Y4Mg3 [I4/mmm]
functional: r2SCAN meta-GGA
maximum ρλ over the transport axes: 44.4 ×10⁻¹⁶ Ω m²
degree of spin polarization of the current: -9 %